Computed values

1. B4Fe2Mo (Immm, No. 71), (150) facet: r²SCAN work function Φ 4.66 eV
2. rutile MoO2 (P4_2/mnm, No. 136): r2SCAN+U B0 245 GPa
3. Co4Ni7Zn (P4/mmm, No. 123): r²SCAN mass density 9.16 g/cc, cohesion energy 4.45 eV atom⁻¹, total density of states (TDOS) at EF 0.77 per eV per atom
4. BeHfNiS4 (R-3m, No. 166): r2SCAN+rVV10 mass density 4.78 g/cc, decomposition energy ΔEd (compound minus competing phases) 80 meV/atom, cohesion energy 5.16 eV atom⁻¹, total density of states (TDOS) at EF 0.22 per eV per atom
5. RbPaS3 (Cmcm): HSEsol computed band gap 2.64 eV
6. hexagonal Li3P (P63/mmc), (0001) surface: r²SCAN surface formation energy 0.52 J m-2
7. BFe3Si4 (I4/mcm, No. 140): r²SCAN G 44 GPa, elastic modulus 122 GPa
8. CoCuGaPd5S2 (C222, No. 21), double counting: fixed, bands: pbesol, kelvin: 600: PBEsol+DMFT at 600 K with a fixed double counting, paramagnetic computed paramagnetic-phase band gap from dynamical mean-field theory 0.0 eV, mass renormalisation factor within DMFT 1.62, Sommerfeld coefficient γ per formula unit from DMFT 22.9 mJ/(mol K²), maximum persistent local moment μ_loc (one Cartesian component, paramagnetic DMFT) 0.76 μ_B, largest unscreened (instantaneous) local moment along one axis within DMFT 1.58 μ_B
9. Hf7Si (C2/m, No. 12): r²SCAN atomic volume 20.9 Å3/atom
10. KLaN2Ni (Pmmn, No. 59): r²SCAN computed band gap 0.00 eV
11. CoGeMn6 (Amm2, No. 38): r²SCAN magnetic moment per atom 1.06 μB/atom
12. Zr5O3 (C2/c): r²SCAN magnetic moment per atom 0.00 μB/atom
13. Gd2V2O7 (P-1): r2SCAN+U (remark: the magnetic order is undecided) largest local moment 6.85 μ_B, saturation magnetisation μ_0M_s 0.73 T, energy by which FM order is favored over the best competing order 0.0 meV per magnetic atom
14. BaMo2O7 (P-1, No. 2): r²SCAN mass density 4.95 g/cc, decomposition energy ΔEd (compound minus competing phases) 18 meV/atom, cohesion energy 5.78 eV atom⁻¹
15. Bi3LaO6 (P-1, No. 2): r2SCAN+rVV10 mass density 8.00 g/cc, decomposition energy ΔEd (compound minus competing phases) 30 meV/atom, cohesion energy 4.85 eV atom⁻¹
16. CdIn2SnAs4 (I-42m), (102) surface: r2SCAN+rVV10 surface formation energy 0.70 J m-2